Calculated properties

## rutile SnO2 (space group P42/mnm), Y on Sn's site, charge 0, spin 1/2, about Cs symmetry, nucleus: Sn with 6 O at 1.99 to 2.14 Å, 2.14 Å from the atom with the most spin
hybrid DFT (HSE06) results
remark: the isotropic part lacks core polarization
isotropic ¹¹⁹Sn hyperfine coupling constant A_iso: 119 MHz
A_dip(¹¹⁹Sn) (A∥ = A_iso + 2A_dip): 4.53 MHz